Simulation summary

OH/H-terminated Ge(100)-(2×1) (one of each per dimer, all OH on the same side of the dimer row), Hf atom (in Cl3Hf; bonded to 3 Cl, and to 2 O of the surface) of the adsorbed product of the step O-H* + HfCl4 → O-HfCl3* + HCl, at a coverage of 0.78/nm²
functional: r2SCAN ΔSCF on r2SCAN+rVV10 geometries
remark: not checked against measurements; the product may have lower forms; less sure, as electrons probably drifted into a level that the hole pulls down; less sure for a transition metal in a compound
Hf 4f7/2 binding energy shift relative to Hf bonded to 4 Cl in gas-phase HfCl4: -2.87 eV
Hf 4f7/2 core-level shift minus its initial-state part, relative to Hf bonded to 4 Cl in gas-phase HfCl4: -1.54 eV

180° domain wall on (010) in polar orthorhombic (Pca21) HfO2, with the tetragonal pattern kept and the polar layers in register, under +1% biaxial strain normal to the polar axis
functional: r2SCAN+rVV10
remark: not checked against measurements
calculated VBM–CBM gap (of a single domain, on the supercell's k-mesh): 4.97 eV
calculated VBM–CBM gap (with the walls, on the supercell's k-mesh): 4.77 eV
valence band edge relative to the single-domain value: 0.22 eV
ΔEc relative to a single domain: 0.02 eV

wurtzite AlN [P6_3mc, hexagonal], N on the Al site, total magnetic moment 0 μB for q = +2 and 1 μB for q = +1
functional: hybrid DFT (HSE06)
remark: a lower electronic state was found; such values missed their lab check
E(q = +2, Req of q = +1) − E(q = +2, Req of q = +2): 1.08 eV
electron–phonon coupling strength (Huang–Rhys factor) in charge state +2, from the geometry of charge state +1: 16
effective vibrational quantum ħΩ at charge +2 along the generalized coordinate Q between charge states +2 and +1: 62 meV
E(q = +1, Req of q = +2) − E(q = +1, Req of q = +1): 2.56 eV
electron–phonon coupling strength (Huang–Rhys factor) in charge state +1, from the geometry of charge state +2: 66
effective vibrational quantum ħΩ at charge +1 along the generalized coordinate Q between charge states +2 and +1: 37 meV

gas-phase reaction InH2(NHMe) → InH3 + HN=CH2
functional: CCSD(T)//PBE0-D3(BJ)
remark: not checked against measurements
ΔH_rxn at 298 K: 124.4 kJ mol⁻¹